At the DFT-r2SCAN level, RuNiCoNb (Pmmm, no. 47) shows a heat of formation of -0.19 eV atom⁻¹.
At the r2SCAN+rVV10 level, Sc3In3HfSe8 (R-3m) shows a heat of formation of -1.40 eV atom⁻¹.
At the DFT-r2SCAN level, Zn4Au9Ag2 (P-3m1, no. 164) shows a heat of formation of -0.10 eV atom⁻¹.
According to DFT-r2SCAN, AlFeSc (Imma, no. 74) has a heat of formation of -0.37 eV atom⁻¹.
At the DFT-r2SCAN level, AlRhLu (Pnma, no. 62) shows a heat of formation of -0.98 eV atom⁻¹.
According to DFT-r2SCAN, NbYSr2O6 (Fm-3m, no. 225) has a heat of formation of -3.32 eV atom⁻¹.
According to DFT-r2SCAN, AlAg2Pd2 (I4/mmm, no. 139) has a heat of formation of -0.50 eV atom⁻¹.
At the DFT-r2SCAN level, Y5O10Te2Br3 (C2/m, no. 12) shows a heat of formation of -2.82 eV atom⁻¹.
At the DFT-r2SCAN level, MgMnSb (Pnma) shows a heat of formation of -0.28 eV atom⁻¹.
At the DFT-r2SCAN level, PrPS4 (I4_1/acd, no. 142) shows a heat of formation of -1.26 eV atom⁻¹.
According to DFT-r2SCAN, CuHfZrS4 (Imma) has a heat of formation of -1.53 eV atom⁻¹.
At the DFT-r2SCAN level, GaCuHf (P6_3/mmc, no. 194) shows a heat of formation of -0.42 eV atom⁻¹.